{"compound": "amorphous In-Ga-Zn oxide (In:Ga:Zn = 1:2:1)", "system": "In atom (neighbours O at 2.05, 2.18, 2.20, 2.21, 2.21 and 2.49 Å; nearest metal Ga at 3.11 Å; 4.61 Å from the defect) at an O vacancy (charge +1; the missing O was bonded to 3 Ga; nearest metals Ga at 1.8 Å, Ga at 1.9 Å, Ga at 2.2 Å, Zn at 2.8 Å and Ga at 3.5 Å)", "method": "HSE06 on r²SCAN geometries", "remark": "a learned potential made the glass; this form is never the stable one in HSE06", "N_s↑ − N_s↓ in the atom's PAW sphere [electrons]": 0.002, "p-electron spin moment of the atom within its PAW sphere [electrons]": 0.000, "d-orbital spin population in the atom's PAW sphere [electrons]": 0.000}
{"compound": "pristine Ir(111)", "system": "C atom (in C14H17Ru; bonded to H, 2 C and Ru; one of 7 alike) of the adsorbed product of the step Ru(EtCp)2 → C14H17Ru* + H* (Ru(EtCp)2 dissociates at a C-H bond of an ethyl's CH3), θ = 0.98 nm⁻²", "method": "r²SCAN ΔSCF on r²SCAN+rVV10 geometries", "remark": "not checked against measurements; the product may have lower forms; a charge-transfer final state, so the main line may lie higher", "core-level C 1s binding-energy shift (relative to C bonded to H, 2 C and Ru in gaseous Ru(EtCp)2, the lower in binding energy of 2 such, after adding the adsorbate-free surface's work function) [eV]": 0.48, "initial-state part of the C 1s shift (relative to C bonded to H, 2 C and Ru in gaseous Ru(EtCp)2, the lower in binding energy of 2 such, after adding the adsorbate-free surface's work function) [eV]": 1.97, "final-state (screening) part of the C 1s shift (relative to C bonded to H, 2 C and Ru in gaseous Ru(EtCp)2, the lower in binding energy of 2 such, after adding the adsorbate-free surface's work function) [eV]": -1.49}
{"compound": "additional F atom in a-Ta50Si20N30", "system": "mean across supercells", "method": "r2SCAN", "remark": "not checked against measurements; a learned potential made the glass", "ZPE correction to the permeation activation energy, relative to gaseous F2 [eV]": 0.01}
{"compound": "wurtzite GaN", "space_group": "P63mc", "system": "Be on Ga's site next to In on Ga's site, charge 0, spin 1/2, about C1 symmetry, nucleus: Ga with 4 N at 1.91 to 1.94 Å, 1.94 Å from the atom with the most spin", "method": "PBEsol on HSE06 geometries", "remark": "the isotropic part lacks core polarization", "Fermi contact term for ⁶⁹Ga [MHz]": -71.8, "Ga-69 dipolar hyperfine constant A_dip (A∥ = A_iso + 2A_dip) [MHz]": -1.50}